DFT results

According to r2SCAN ΔSCF on HSE06 geometries, a Si atom (bonded to 3 Si at 2.35 to 2.41 Å; 2.1 Å from the defect's centre; 3.0 Å into the Si from the interface) at a Si vacancy (charge -1; spin moment 1 μB; 4.8 Å into the Si from the interface) in a stack of SiO₂ layer on the (110) surface of silicon (remark: atoms' shifts narrowly missed their lab check; one small model of the interface; the mean of any spin-split line; includes a move of the unpaired electrons, which photoemission may not show; the frozen core made Si's shifts 12% too large in test molecules) has a ΔE_B(Si 2p) relative to the same atom in the defect-free system of -1.05 eV. At the r2SCAN ΔSCF on HSE06 geometries level, a Si atom (bonded to 4 C at 1.88 to 1.97 Å; bonded to the added C; 0.7 Å into the 4H-SiC from the interface at the Si face (0001) of 4H-SiC) at interstitial C (charge 0; 1.0 Å into the amorphous SiO2 from the interface at the Si face (0001) of 4H-SiC) in a stack of SiO₂/4H-SiC stack with (0001) and (000-1) interfaces (remark: atoms' shifts narrowly missed their lab check; one small model of the interface; a bond of the stack has broken; the frozen core made Si's shifts 12% too large in test molecules) shows a ΔE_B(Si 2p) relative to the same atom in the defect-free system of 0.41 eV. According to HSE06 ΔSCF on r2SCAN geometries, the Sb-Se pair (Sb_Si–Se_Si) in Si (charge +1, atom: Si with 3 Si at 2.34 to 2.35 Å and 1 Se at 2.40 Å, 2.4 Å from the defect) (remark: such values missed their lab check; one k-point can split like atoms by about 0.3 eV; the frozen core may make Si's shifts 10 to 20% too large) has a binding-energy shift of the Si 2p photoemission peak from its position in the defect-free material of 1.04 eV.